[rev-vdW-DF2 on r²SCAN+rVV10 geometries] one Sb atom on free-standing monolayer 1H-MoS2 with a 21.8° tilt boundary of pentagons and heptagons, with Mo-Mo bonds (remark: not checked against measurements; the saddle is unconfirmed): permeation barrier across the sheet, referenced to the landing site = 2.43 eV
[optB88-vdW//rev-vdW-DF2] loss of one H atom from adsorbed CHCHCC to the Al/Co-terminated CoAl(110) surface, leaving CCHCC* and H* (remark: not checked against measurements): ΔE_rxn (species adsorbed separately) = -0.07 eV